{"formula": "In4GaAs4Sb", "sg": "Cm", "case": "neutral As vacancy (site 3 of 4), 30-atom cell, from the pure elements", "xc": "DFT-PBE", "remark": "doubtful: it includes the strain energy of another functional's geometry", "energy of formation [eV]": 1.95}